First-principles data

## cobalt metal (space group P63/mmc, No. 194), (0001) cleavage with Cr replacing Co atoms at the fracture plane, 1 Cr per 4 primitive in-plane unit cells (planar density 4.78 × 10¹⁴ cm⁻²), electrically neutral cell, fracture plane between layers initially 1.98 Å apart
r2SCAN+rVV10 on rescaled PBEsol geometries results
remark: not checked against measurements
relaxed cleavage energy (sum over both faces): 4.99 J/m2

## nickel monogermanide (space group Pnma, No. 62), mode I cleavage on (001), MnP-type (b shortest, c longest axis), cut through a 1.00 Å interlayer gap, Ge-terminated faces, reconstructed 5.31 Å by 6.91 Å cell
r2SCAN results
remark: not checked against measurements
relaxed cleavage energy (sum over both faces, most stable structure found in r2SCAN): 2.95 J/m2

## TiSi2 (space group Cmcm), cleavage on the (100) plane, C49 structure, axes a < c < b, a cut that shares one atomic plane's atoms between the two sides, with 1 Ti and 1 Si per cell outermost on one side and 1 Ti and 3 Si per cell on the other
PBEsol on rescaled r2SCAN geometries results
remark: not checked against measurements
ideal work of separation to form two surfaces relaxed with (1×1) periodicity: 4.55 J/m2

## tantalum(III) nitride (space group P-62m, No. 189), mode I cleavage on (11-20), ε structure, separation between atomic layers 1.58 Å apart, one surface exposing N, the opposite surface exposing Ta
PBEsol on rescaled r2SCAN geometries results
remark: not checked against measurements; may be of another magnetic state; may depend on the slab's thickness; the clean faces are a reconstruction, which may need heat to form
ideal work of separation to form two surfaces relaxed with (1×1) periodicity: 5.01 J/m2